Simulation summary

We ran DFT (r2SCAN) on NiAs-type FeSb and found that its volumetric mass density is 7.99 g cm⁻³, its energy relative to the most stable decomposition products is 90 meV/atom, its E_coh per atom is 3.52 eV atom⁻¹ and its electronic DOS g(E_F) is 0.51 per eV per atom. Measurements on it find a density of 8.05 g/cm³ (hexagonal, X-ray diffraction).
When As3 Nb4 (Cmcm) is calculated with r2SCAN+rVV10, the volumetric mass density is 8.15 g cm⁻³, the energy relative to the most stable decomposition products is 25 meV/atom, the E_coh per atom is 5.91 eV atom⁻¹ and the electronic DOS g(E_F) is 0.50 per eV per atom.
When B2 Ba1 Ir2 (I4/mmm) is calculated with DFT (r2SCAN), the volumetric mass density is 10.16 g cm⁻³, the energy relative to the most stable decomposition products is -32 meV/atom, the E_coh per atom is 6.34 eV atom⁻¹ and the electronic DOS g(E_F) is 0.23 per eV per atom.
When Pb1 Te2 (P-3m1) is calculated with optB86b-vdW, the volumetric mass density is 7.74 g cm⁻³, the energy relative to the most stable decomposition products is 185 meV/atom and the electronic DOS g(E_F) is 0.76 per eV per atom.
When As1 C2 Ti3 (P6_3/mmc) is calculated with DFT (r2SCAN), the volumetric mass density is 5.51 g cm⁻³, the energy relative to the most stable decomposition products is -6 meV/atom, the E_coh per atom is 6.36 eV atom⁻¹ and the electronic DOS g(E_F) is 0.57 per eV per atom.
We ran r2SCAN+rVV10 on Ag1 In1 Si1 Te4 (I-4) and found that its volumetric mass density is 5.46 g cm⁻³, its energy relative to the most stable decomposition products is 20 meV/atom and its E_coh per atom is 3.17 eV atom⁻¹.
When CrB-type LaGa is calculated with DFT (r2SCAN), the volumetric mass density is 6.18 g cm⁻³, the energy relative to the most stable decomposition products is -14 meV/atom, the E_coh per atom is 4.08 eV atom⁻¹ and the electronic DOS g(E_F) is 0.65 per eV per atom.
We ran r2SCAN+rVV10 on B1 K1 Li2 O3 (Pnma) and found that its volumetric mass density is 2.32 g cm⁻³, its energy relative to the most stable decomposition products is 1 meV/atom and its E_coh per atom is 5.07 eV atom⁻¹. In the lab, B1 K1 Li2 O3 (Pnma) shows a density of 2.25 g/cm³ (single crystal, calculated from the measured cell, X-ray diffraction).
We ran r2SCAN+rVV10 on Ga1 Ge1 Se1 (R-3m) and found that its volumetric mass density is 5.09 g cm⁻³, its energy relative to the most stable decomposition products is 8 meV/atom and its E_coh per atom is 3.71 eV atom⁻¹.
When Pd3 Se4 (Fd-3m) is calculated with DFT (r2SCAN), the volumetric mass density is 7.19 g cm⁻³, the energy relative to the most stable decomposition products is 36 meV/atom, the E_coh per atom is 3.53 eV atom⁻¹ and the electronic DOS g(E_F) is 0.46 per eV per atom.
When Co1 Ge1 Mn2 (Imm2) is calculated with DFT (r2SCAN), the volumetric mass density is 7.65 g cm⁻³, the energy relative to the most stable decomposition products is 92 meV/atom, the E_coh per atom is 3.90 eV atom⁻¹ and the electronic DOS g(E_F) is 0.56 per eV per atom.
When Al1 O6 Y3 (Cmc2_1) is calculated with DFT (r2SCAN), the volumetric mass density is 4.96 g cm⁻³, the energy relative to the most stable decomposition products is 15 meV/atom and the E_coh per atom is 7.04 eV atom⁻¹.